InZnY2 (Fm-3m, no. 225) was studied in PET-MAD-S 1.6 (machine-learned potential), where its formation enthalpy equals -0.52 eV per atom.